First-principles data

Ru (space group P63/mmc), Br migration by the interstitial mechanism by r2SCAN meta-GGA (remark: not checked against measurements; the small cell strains the interstitial, raising its energy; the small cell strains the saddle, raising its energy) => migration energy for three-dimensional diffusion excluding zero-point energy 0.98 eV, ZPE-corrected migration barrier for 3D diffusion 0.95 eV
Mo(CH2CHCH2) on Mo(111) by optB88-vdW//rev-vdW-DF2 (remark: the same calculation in rev-vdW-DF2 missed its lab check) => formation energy referenced to solid Mo and gas-phase CH4 and H2 1.54 eV
β-Si3N4(0001) with mixed NH2 (6.0 per nm²) and NH (6.0 per nm²) termination, reaction N-Si(SiCl3)Cl2* + NH3 → N-Si(SiCl3)Cl(NH2)* + HCl (co-reactant's ligand exchange; following N-H* + Si2Cl6 → N-Si(SiCl3)Cl2* + HCl; the grafted Si is bonded to one NH of the surface; SiCl3 = trichlorosilyl), 1.50 nm² cell by rev-vdW-DF2//r2SCAN+rVV10 (remark: not checked against measurements) => adsorption energy prior to reaction, negative for binding -0.50 eV, reaction energy from separated reactants to separated products 0.39 eV, overall reaction energy at the best site found, separated reactants to separated products 0.23 eV, E(adsorbed products) − E(separated reactants), before desorption 0.02 eV, desorption energy E_des (gaseous product) 0.37 eV
amorphous SiO2 surface with an OH density of 4.1 nm⁻², reaction [C4H12NSi]* + Mo(CO)6 → [C4H12NSi]Mo(CO)5* + CO at a full inhibitor layer of bis(dimethylamino)dimethylsilane (bound by SiMe2(NMe2)2 + H* → SiC4H12N* + C2H7N; 2.1 per nm²), less one molecule per cell,, 1.45 nm² cell, gas at 10 Pa by transition-state theory on r2SCAN+rVV10 (remark: not checked against measurements; an unconfirmed saddle; one patch of a glass that a learned potential made; the reference layer relaxed to a lower form; the slab has a lower form; with estimated vibrations) => log10 of the pre-exponential factor for the reaction from the adsorbed state in s⁻¹ at 250 °C 12.8, lg(k/s⁻¹) for the reaction starting from the adsorbed state, 250 °C -3.8
gaseous tricarbonyl(1,3-cyclohexadiene)ruthenium (Ru(chd)(CO)3), Ru atom (bonded to 7 C), isolated molecule by r2SCAN ΔSCF on r2SCAN+rVV10 geometries (remark: its lab check passed, but lacked some of these elements; its calibration, in a metal, may not carry over; less sure for a transition metal in a compound) => Ru 3d5/2 photoelectron peak position on a vacuum-referenced binding-energy scale calibrated with one experimental line 287.41 eV
gaseous GeCl3(NiPr2), name: trichloro(diisopropylamino)germane by binary-encounter-Bethe (BEB) theory on Hartree-Fock orbitals with an ωB97M-V threshold (remark: not checked against measurements) => total electron-impact ionization cross section at 10 eV 0.207 Å², total electron-impact ionization cross section at 12 eV 0.511 Å², total electron-impact ionization cross section at 15 eV 2.54 Å², total electron-impact ionization cross section at 20 eV 9.02 Å², total electron-impact ionization cross section at 30 eV 18.6 Å², total electron-impact ionization cross section at 50 eV 26.9 Å²
reaction SiH2Cl* → SiH2* + Cl* on Si-terminated ZrSi2(021) (axes c < a < b) by r2SCAN+rVV10//rev-vdW-DF2 (remark: not checked against measurements) => ΔE of reaction with adsorbates at infinite separation -0.69 eV
gas-phase dissociation Sn(vinyl)4⁻ → Sn(vinyl)3 + C2H3⁻ by ωB97M-V//ωB97X-D3(BJ) (remark: not checked against measurements; the ion is at best metastable) => dissociation energy at 0 K 2.18 eV